Simulation summary

the aqueous cleavage of the Si-O bond of Si(OH)-O at a corner of the cage Si4O6, whose other corners bear H (a cluster model of SiO2) by HF (3 further explicit waters, etchant at 1 mol/L, associative path) was studied in ωB97M-V/SMD//B3LYP-D4 (remark: this method missed its lab check), where its maximum Gibbs energy rise from the reactants or any minimum to a later transition state at 25 °C equals 43.7 kJ mol⁻¹, its log10 of the per-bond transition state theory rate in s⁻¹ at 25 °C in 1 M etchant equals 5.1 and its per-bond log_10(k_TST/L mol⁻¹ s⁻¹) at 25 °C in the dilute limit equals 5.1.
Within ωB97M-V/SMD//B3LYP-D4, the aqueous cleavage of the Si-F bond of Si(OSiH3)3-F (a cluster model of fluorinated SiO2) by water (associative reaction in pure water with 3 more waters included explicitly) (remark: this method missed its lab check) is found to have a maximum Gibbs energy rise from the reactants or any minimum to a later transition state at 25 °C of 66.2 kJ mol⁻¹ and a base-10 logarithm of the per-bond Eyring rate (s⁻¹) in neat water at 25 °C of 1.2.
the aqueous cleavage of the Ge-N bond of Ge(OH)3-NHGe(OH)3 (a cluster model of the oxidised surface of a nitride of Ge) by HF2⁻ (3 further explicit waters, etchant at 1 mol/L, associative path) was studied in r2SCAN-D4/SMD//B3LYP-D4 (remark: this method missed its lab check), where its maximum Gibbs energy rise from the reactants or any minimum to a later transition state at 25 °C equals 27.8 kJ mol⁻¹ and its log10 of the per-bond transition state theory rate in s⁻¹ at 25 °C in 1 M etchant equals 7.9.
the reaction of the OH⁻ anion with Si(GeH₃)(OH)₂–GeH₃ (model compound for SiGe) that cleaves the Si–Ge linkage in water (1 M etchant, 3 more waters treated explicitly, associative channel) was studied in LC-ωPBE-D3(BJ)/SMD//B3LYP-D4 (remark: this method missed its lab check; ωB97M-V's barriers for Ge and SiGe are far above those from measured etch rates), where its maximum Gibbs energy rise from the reactants or any minimum to a later transition state at 25 °C equals 52.6 kJ mol⁻¹ and its log10 of the per-bond transition state theory rate in s⁻¹ at 25 °C in 1 M etchant equals 3.6.
the wet-etch step in which aqueous H₂O₂ breaks the Y-O bond of the Y₂O₃ cluster model YF₂(H₂O)-OY(OH)₂(H₂O) while keeping its own O-O bond (3 extra explicit H2O, [etchant] = 1 M, incoming ligand coordinates to the metal first) was studied in ωB97M-V/C-PCM//B3LYP-D4 (remark: this method missed its lab check; the metal has fewer neighbors than in many solids, so may react far more easily than its film; the metal may hold too few waters; ωB97M-V's barriers on metals are below measured ones; forms with a further bridge, which can be much lower, were left out), where its maximum Gibbs energy rise from the reactants or any minimum to a later transition state at 25 °C equals 55.8 kJ mol⁻¹ and its log10 of the per-bond transition state theory rate in s⁻¹ at 25 °C in 1 M etchant equals 3.0.
the reaction of the NH₂O⁻ anion with SiF₃–OSiH₃ (model compound for SiO₂) that cleaves the Si–O linkage in water (1 M etchant, 3 more waters treated explicitly, associative channel) was studied in LC-ωPBE-D3(BJ)/SMD//B3LYP-D4 (remark: this method missed its lab check), where its maximum Gibbs energy rise from the reactants or any minimum to a later transition state at 25 °C equals 59.2 kJ mol⁻¹ and its log10 of the per-bond transition state theory rate in s⁻¹ at 25 °C in 1 M etchant equals 2.4.
Within PBE0-D3(BJ)/SMD//B3LYP-D4, aqueous-phase Ge–O bond scission by F⁻ in the GeF₃-OSiH₃ model cluster for the oxide of SiGe (3 additional explicit waters, etchant concentration 1 mol/L, associative mechanism, alternative to the lowest-energy path located) (remark: this method missed its lab check; rough, as a constrained structure stands in for a saddle) is found to have a maximum Gibbs energy rise from the reactants or any minimum to a later transition state at 25 °C of 41.0 kJ mol⁻¹.
Within PBE0-D3(BJ)/SMD//B3LYP-D4, NH₃-assisted hydrolysis of the Ge–Si bond in the SiGe cluster model Ge(SiH₃)(OH)₂-SiH₃ in aqueous solution (1 M etchant, 3 more waters treated explicitly, associative channel) (remark: this method missed its lab check; ωB97M-V's barriers for Ge and SiGe are far above those from measured etch rates) is found to have a maximum Gibbs energy rise from the reactants or any minimum to a later transition state at 25 °C of 103.3 kJ mol⁻¹ and a log10 of the per-bond transition state theory rate in s⁻¹ at 25 °C in 1 M etchant of -5.3.
Within ωB97M-V/C-PCM//B3LYP-D4, Si-O bond breaking (Ti silicate cluster: Si(OH)₃-OTi(OH)₃, etchant: HF + H₃O⁺, solvent: water) (with 3 extra waters treated explicitly, 1 mol L⁻¹ preassembled etchant, via an associative path other than the lowest path identified) (remark: this method missed its lab check; the metal has fewer neighbors than in many solids, so may react far more easily than its film; the metal may hold too few waters; forms with a further bridge, which can be much lower, were left out) is found to have a maximum Gibbs energy rise from the reactants or any minimum to a later transition state at 25 °C of 46.5 kJ mol⁻¹.
the oxidative reaction of CH3C(O)OOH with the Si–H bond of SiH₂(SiH₃)–H (a molecular model of silicon) in aqueous medium (extra explicit H2O: 3, etchant: 1 mol/L, reaction type: multistep oxidation) was studied in DLPNO-CCSD(T)/CBS//B3LYP-D4 plus ωB97M-V/SMD solvation (remark: this method missed its lab check), where its maximum Gibbs energy rise from the reactants or any minimum to a later transition state at 25 °C equals 145.8 kJ mol⁻¹ and its log10 of the per-bond transition state theory rate in s⁻¹ at 25 °C in 1 M etchant equals -12.8.
the aqueous cleavage of the Hf-N bond of Hf(OH)3-NHHf(OH)3 (a cluster model of the oxidised surface of a nitride of Hf) by HF with H3O⁺ (3 further explicit waters, etchant at 1 mol/L, its parts already together, a path on which the metal first binds the new group) was studied in ωB97M-V/SMD//B3LYP-D4 (remark: this method missed its lab check; rough, as its top isn't a saddle; the metal has fewer neighbors than in many solids, so may react far more easily than its film; the metal may hold too few waters; ωB97M-V's barriers on metals are below measured ones; forms with a further bridge, which can be much lower, were left out), where its maximum Gibbs energy rise from the reactants or any minimum to a later transition state at 25 °C equals 68.5 kJ mol⁻¹ and its lg(k/s⁻¹) per bond from Eyring theory at 25 °C and c(preassociated etchant) = 1 mol/L equals 0.8.
Within LC-ωPBE-D3(BJ)/SMD//B3LYP-D4, the aqueous cleavage of the Si-N bond of Si(NHSiH3)3-NH2 (a cluster model of silicon nitride) by acid hydrolysis with H3O⁺ (3 further explicit waters, etchant at 1 mol/L, associative path) (remark: this method missed its lab check; ωB97M-V's Si-N barriers are far below those from measured etch rates) is found to have a maximum Gibbs energy rise from the reactants or any minimum to a later transition state at 25 °C of 32.9 kJ mol⁻¹ and a log10 of the per-bond transition state theory rate in s⁻¹ at 25 °C in 1 M etchant of 7.0.
the aqueous cleavage of the Si-O bond of Si(OH)2F-OSi(OH)3 (a cluster model of SiO2) by OH⁻ (2 further explicit waters, etchant at 1 mol/L, associative path) was studied in LC-ωPBE-D3(BJ)/SMD//B3LYP-D4 (remark: this method missed its lab check), where its maximum Gibbs energy rise from the reactants or any minimum to a later transition state at 25 °C equals 44.1 kJ mol⁻¹ and its log10 of the per-bond transition state theory rate in s⁻¹ at 25 °C in 1 M etchant equals 5.1.
the reaction of the H₂PO₄⁻ anion with In(OH)₂(H₂O)–OIn(OH)₂(H₂O) (model compound for In₂O₃) that cleaves the In–O linkage in water (3 extra explicit H2O, [etchant] = 1 M, incoming ligand coordinates to the metal first) was studied in PBE0-D3(BJ)/SMD//B3LYP-D4 (remark: this method missed its lab check; the metal has fewer neighbors than in many solids, so may react far more easily than its film; the metal may hold too few waters; ωB97M-V's barriers on metals are below measured ones; forms with a further bridge, which can be much lower, were left out), where its maximum Gibbs energy rise from the reactants or any minimum to a later transition state at 25 °C equals 43.3 kJ mol⁻¹ and its log10 of the per-bond transition state theory rate in s⁻¹ at 25 °C in 1 M etchant equals 5.2.
Within ωB97M-V/C-PCM//B3LYP-D4, the reaction of the HF₂⁻ anion with GeH(SiH₃)F–SiH₃ (model compound for SiGe) that cleaves the Ge–Si linkage in water (3 additional explicit waters, etchant concentration 1 mol/L, associative mechanism, alternative to the lowest-energy path located) (remark: this method missed its lab check; ωB97M-V's barriers for Ge and SiGe are far above those from measured etch rates) is found to have a maximum Gibbs energy rise from the reactants or any minimum to a later transition state at 25 °C of 145.9 kJ mol⁻¹.
the aqueous cleavage of the Si-H bond of Si(AsH2)(SiH3)(OH)-H (a cluster model of silicon with arsenic) by F⁻ (1 M etchant, 3 more waters treated explicitly, associative channel) was studied in ωB97M-V/C-PCM//B3LYP-D4 (remark: this method missed its lab check), where its maximum Gibbs energy rise from the reactants or any minimum to a later transition state at 25 °C equals 79.7 kJ mol⁻¹ and its log10 of the per-bond transition state theory rate in s⁻¹ at 25 °C in 1 M etchant equals -1.2.
Within ωB97M-V/C-PCM//B3LYP-D4, the aqueous cleavage of the Sb-O bond of Sb(OH)2-OSb(OH)2 (a cluster model of the native oxide of a III-V compound of Sb) by H2O2 (keeping its O-O bond) (1 M etchant, 3 more waters treated explicitly, associative channel) (remark: this method missed its lab check) is found to have a maximum Gibbs energy rise from the reactants or any minimum to a later transition state at 25 °C of 73.3 kJ mol⁻¹ and a log10 of the per-bond transition state theory rate in s⁻¹ at 25 °C in 1 M etchant of -0.1.
Within PBE0-D3(BJ)/SMD//B3LYP-D4, the aqueous reaction of HF with Si(NH₂)₂F–NHSiH₃ (a molecular model of silicon nitride) to cleave the Si–N linkage (no further explicit waters, etchant at 1 mol/L, associative path) (remark: this method missed its lab check; probably overstates the barrier, as another protonated group would leave first; ωB97M-V's Si-N barriers are far below those from measured etch rates) is found to have a Gibbs energy of activation at 25 °C taken as the largest increase from the reactants or any preceding minimum on or off the reaction path of 121.7 kJ mol⁻¹ and a log10 of the per-bond transition state theory rate in s⁻¹ at 25 °C in 1 M etchant of -8.5.
Within r2SCAN-D4/SMD//B3LYP-D4, the cleavage of the Si–O bond by H₃PO₄ in water for the Si(OSiH₃)(OH)₂-OH cluster model of SiO₂ (1 M etchant, 3 more waters treated explicitly, associative channel) (remark: this method missed its lab check) is found to have a maximum Gibbs energy rise from the reactants or any minimum to a later transition state at 25 °C of 52.0 kJ mol⁻¹ and a log10 of the per-bond transition state theory rate in s⁻¹ at 25 °C in 1 M etchant of 3.7.
acid hydrolysis of the Si–Br bond in SiH₃-Br by aqueous H₃O⁺ (1 M etchant, 3 more waters treated explicitly, associative channel) was studied in r2SCAN-D4/SMD//B3LYP-D4 (remark: this method missed its lab check; rough, as its top isn't a saddle; probably too high, as the hydronium must stay beside the bond), where its maximum Gibbs energy rise from the reactants or any minimum to a later transition state at 25 °C equals 54.3 kJ mol⁻¹ and its log10 of the per-bond transition state theory rate in s⁻¹ at 25 °C in 1 M etchant equals 3.3.
the aqueous cleavage of the Si-Si bond of SiH3-SiH3 (a cluster model of silicon) by F⁻ with NH4⁺ (3 further explicit waters, etchant at 1 mol/L, its parts already together, a second alternative to the lowest path found, associative path) was studied in ωB97M-V/SMD//B3LYP-D4 (remark: this method missed its lab check), where its maximum Gibbs energy rise from the reactants or any minimum to a later transition state at 25 °C equals 101.7 kJ mol⁻¹.
the aqueous cleavage of the Hf-N bond of Hf(NH2)3-NHHf(NH2)3 (a cluster model of a nitrogen-rich nitride of Hf) by HCl (with 3 extra waters treated explicitly, 1 mol L⁻¹ preassembled etchant, metal first coordinates the incoming group) was studied in PBE0-D3(BJ)/SMD//B3LYP-D4 (remark: this method missed its lab check; rough, as its top isn't a saddle; the metal has fewer neighbors than in many solids, so may react far more easily than its film; the metal may hold too few waters; ωB97M-V's barriers on metals are below measured ones; forms with a further bridge, which can be much lower, were left out), where its maximum Gibbs energy rise from the reactants or any minimum to a later transition state at 25 °C equals 50.2 kJ mol⁻¹ and its lg(k/s⁻¹) per bond from Eyring theory at 25 °C and c(preassociated etchant) = 1 mol/L equals 4.0.
the aqueous cleavage of the Ti-N bond of Ti(OOH)(OH)2-NHTi(OH)3 (a cluster model of titanium nitride in peroxide) by H2O2 (keeping its O-O bond) (3 additional explicit waters, etchant concentration 1 mol L⁻¹, via initial coordination of the entering ligand to the metal, not the lowest route located) was studied in PBE0-D3(BJ)/SMD//B3LYP-D4 (remark: this method missed its lab check; the metal has fewer neighbors than in many solids, so may react far more easily than its film; the metal may hold too few waters; ωB97M-V's barriers on metals are below measured ones; forms with a further bridge, which can be much lower, were left out), where its maximum Gibbs energy rise from the reactants or any minimum to a later transition state at 25 °C equals 51.1 kJ mol⁻¹.
Within PBE0-D3(BJ)/SMD//B3LYP-D4, the cleavage of the In–N bond by HCl in water for the In(OH)₂(H₂O)-NH₂ cluster model of InN (with 3 extra waters treated explicitly, 1 mol L⁻¹ preassembled etchant, metal first coordinates the incoming group) (remark: this method missed its lab check; the metal has fewer neighbors than in many solids, so may react far more easily than its film; the metal may hold too few waters; ωB97M-V's barriers on metals are below measured ones) is found to have a maximum Gibbs energy rise from the reactants or any minimum to a later transition state at 25 °C of 43.9 kJ mol⁻¹ and a lg(k/s⁻¹) per bond from Eyring theory at 25 °C and c(preassociated etchant) = 1 mol/L of 5.1.
Within ωB97M-V/C-PCM//B3LYP-D4, the reaction of the HF₂⁻ anion with Si(CH₃)(OH)₂–NHSiH₃ (model compound for SiCN) that cleaves the Si–N linkage in water (1 M etchant, 3 more waters treated explicitly, associative channel) (remark: this method missed its lab check; ωB97M-V's Si-N barriers are far below those from measured etch rates) is found to have a maximum Gibbs energy rise from the reactants or any minimum to a later transition state at 25 °C of 75.9 kJ mol⁻¹ and a log10 of the per-bond transition state theory rate in s⁻¹ at 25 °C in 1 M etchant of -0.5.
the reaction of the SiO₂ model cluster Si(OSiH₃)(OH)₂-OSiH₃ with two molecules of HF in water that breaks the Si–O bond (1 M pre-complexed etchant, +3 explicit H2O, associative route) was studied in PBE0-D3(BJ)/SMD//B3LYP-D4 (remark: this method missed its lab check), where its maximum Gibbs energy rise from the reactants or any minimum to a later transition state at 25 °C equals 65.6 kJ mol⁻¹ and its lg(k/s⁻¹) per bond from Eyring theory at 25 °C and c(preassociated etchant) = 1 mol/L equals 1.3.
Within LC-ωPBE-D3(BJ)/SMD//B3LYP-D4, the aqueous oxidation of the Si-Ge bond of Si(GeH3)(OH)2-GeH3 (a cluster model of SiGe) by H2O2 with HF (3 further explicit waters, etchant at 1 mol/L, its parts already together, an alternative to the lowest path found, multistep oxidation) (remark: this method missed its lab check; ωB97M-V's barriers for Ge and SiGe are far above those from measured etch rates) is found to have a maximum Gibbs energy rise from the reactants or any minimum to a later transition state at 25 °C of 111.0 kJ mol⁻¹.
Ti-N scission by H₂PO₄⁻ at an oxidized Ti nitride surface (aqueous, cluster model Ti(OH)₃-NHTi(OH)₃) (3 extra explicit H2O, [etchant] = 1 M, incoming ligand coordinates to the metal first) was studied in ωB97M-V/C-PCM//B3LYP-D4 (remark: this method missed its lab check; the metal has fewer neighbors than in many solids, so may react far more easily than its film; the metal may hold too few waters; ωB97M-V's barriers on metals are below measured ones; forms with a further bridge, which can be much lower, were left out), where its maximum Gibbs energy rise from the reactants or any minimum to a later transition state at 25 °C equals 34.4 kJ mol⁻¹ and its log10 of the per-bond transition state theory rate in s⁻¹ at 25 °C in 1 M etchant equals 6.8.
the aqueous cleavage of the Sn-O bond of Sn(OH)3-OSi(OH)3 (a cluster model of a silicate of Sn) by acid hydrolysis with H3O⁺ (3 more waters included explicitly, 1 mol dm⁻³ etchant, proceeds by hydrolysis) was studied in PBE0-D3(BJ)/SMD//B3LYP-D4 (remark: this method missed its lab check; the metal has fewer neighbors than in many solids, so may react far more easily than its film; the metal may hold too few waters; ωB97M-V's barriers on metals are below measured ones; forms with a further bridge, which can be much lower, were left out), where its maximum Gibbs energy rise from the reactants or any minimum to a later transition state at 25 °C equals 39.6 kJ mol⁻¹ and its log10 of the per-bond transition state theory rate in s⁻¹ at 25 °C in 1 M etchant equals 5.8.
Within r2SCAN-D4/SMD//B3LYP-D4, low-k OSG Si-O hydrolysis (aqueous, ethylenediamine-assisted, cluster model Si(CH₃)₃-OSiH₃) (1 M etchant, 3 more waters treated explicitly, associative channel) (remark: this method missed its lab check) is found to have a maximum Gibbs energy rise from the reactants or any minimum to a later transition state at 25 °C of 85.3 kJ mol⁻¹ and a log10 of the per-bond transition state theory rate in s⁻¹ at 25 °C in 1 M etchant of -2.2.
Within LC-ωPBE-D3(BJ)/SMD//B3LYP-D4, the aqueous cleavage of the Ge-O bond of Ge(OH)3-OGeH3 (a cluster model of GeO2) by HF2⁻ (3 further explicit waters, etchant at 1 mol/L, associative path) (remark: this method missed its lab check) is found to have a maximum Gibbs energy rise from the reactants or any minimum to a later transition state at 25 °C of 46.2 kJ mol⁻¹ and a log10 of the per-bond transition state theory rate in s⁻¹ at 25 °C in 1 M etchant of 4.7.
the aqueous oxidation of the Ge-Ge bond of GeF3-GeH3 (a cluster model of germanium) by HO2⁻ (3 further explicit waters, etchant at 1 mol/L, multistep oxidation) was studied in r2SCAN-D4/SMD//B3LYP-D4 (remark: this method missed its lab check; ωB97M-V's barriers for Ge and SiGe are far above those from measured etch rates), where its maximum Gibbs energy rise from the reactants or any minimum to a later transition state at 25 °C equals 80.9 kJ mol⁻¹ and its log10 of the per-bond transition state theory rate in s⁻¹ at 25 °C in 1 M etchant equals -1.4.